First-principles data

compound & symmetry & case & theory & remark & result \\
\hline
Pd$_3$Tl$_2$S$_2$ & R-3m, rhombohedral & - & PET-OMAD-S (machine-learned potential) & - & V/N 19.4 Å³/atom \\
HfTiTe4 & P2/m & Lu substituting for Hf, 1 in 4 & r2SCAN+D3(BJ) & - & unit cell dimension a 6.618 Å; cell length b 3.909 Å; lattice parameter c 6.771 Å; avg. dopant–NN distance (6 neighbors) 2.945 Å; lattice volume change on a per-atom basis 0.998 % \\
Co$_4$PtNi$_{15}$ & P4/mmm, tetragonal & Ga substitutional on Co (site 1 of 2), dopant: Ga, 25% & rVV10 & - & average DOS within approximately ±0.4 eV of the Fermi level 1.333 states/eV per atom; near-E$_F$ spin polarization -57.25 %; cell spin magnetic moment 13.27 μ_B; maximum spin magnetic moment on a single atom 1.685 μ_B \\
MgHgZnS$_3$ & Imm2, orthorhombic & - & DFT (PBEsol) & - & elastic Debye temperature θ$_D$ 247.2 K; hole eff. mass (directional harmonic avg.) 0.361 m₀ \\
In$_5$BN$_3$P$_3$ & P3m1, trigonal & Mg substitutional on In (site 4 of 5), dopant: Mg, 20% & hybrid DFT (HSE06) & - & average DOS within approximately ±0.4 eV of the Fermi level 0.211 states/eV per atom \\
CdGePAs & Cc, monoclinic & - & DFT (PBEsol) & - & Voigt–Reuss–Hill shear modulus 32.75 GPa; modulus of elasticity (Hill average) 84.45 GPa; Poisson's ratio (Voigt–Reuss–Hill average) 0.289; longitudinal wave speed c$_L$ in a polycrystal 4.634 km s⁻¹; transverse sound velocity v$_t$ of the polycrystalline aggregate 2.523 km s⁻¹ \\
V$_2$ReMoS$_8$ & Pmm2, orthorhombic & neutral O at an interstitial site, 24 atoms per supercell, pure elements as reference & mBEEF & doubtful: it includes the strain energy of another functional's geometry & formation enthalpy 1.66 eV \\
Fe$_2$GaB$_2$ & Cmmm, orthorhombic & - & DFT (PBEsol) & - & average DOS within approximately ±0.4 eV of the Fermi level 0.506 states/eV per atom; near-E$_F$ spin polarization -12.59 %; maximum spin magnetic moment on a single atom 1.259 μ_B \\
Pt$_2$Pd$_5$ & C2/m, monoclinic & - & DFT (r2SCAN) & - & unit cell dimension a 8.753 Å; cell length b 3.916 Å; lattice parameter c 6.181 Å; calculated density 14.60 g/cm³; mean nearest-neighbour (NN) spacing 2.748 Å; β (conventional cell) 97.85 degrees \\
TiAl$_2$ & Cmmm, orthorhombic & Si substitutional on Al (site 1 of 3), 1/24 substitution & rMS-RPBEl & doubtful: it includes the strain energy of another functional's geometry & energy of substitution -0.02 eV \\
Pd$_9$CuBi$_2$ & P4/mmm, tetragonal & - & r2SCAN+SOC & - & average DOS within approximately ±0.4 eV of the Fermi level 0.640 states/eV per atom \\
CuIn$_5$ & I4/mcm, tetragonal & - & DFT (PBEsol) & - & V/N 22.8 Å³/atom \\